Computed values

With HSE06, we obtain for B on Al's site next to Hf on Al's site in wurtzite AlN (space group P63mc) (remark: another spin is within 0.1 eV) a total magnetisation (charge state -1) of 0 Bohr magnetons.
With HSE06, we obtain for the complex formed by a substitutional C impurity at the O site and a substitutional Al impurity at the Ga site (C_O–Al_Ga) in β-gallium oxide a total magnetisation (charge state 0) of 0 Bohr magnetons, a total magnetisation (charge state -1) of 1 Bohr magnetons and a total magnetisation (charge state -2) of 0 Bohr magnetons.
With r2SCAN, we obtain for a (010)-oriented surface of Li2GeO3 (lithium metagermanate) (space group Cmc21) (outermost layer O, subsurface 2 Li, from the bulk band edges) an ionization potential (IP) of 7.05 eV.
With HSE06, we obtain for Mg on La's site in BaLa2O4 (space group Fd-3m) a (−1/+1) charge transition level above the VBM of 1.23 eV and a (−1/+1) charge transition level below the CBM of 3.61 eV.